Calculated properties

Q: What does DFT-r2SCAN give for Pd4CuIn5 (P3m1) (+2% biaxial strain parallel to (0001))?
A: The V/N is 19.0 Å3/atom.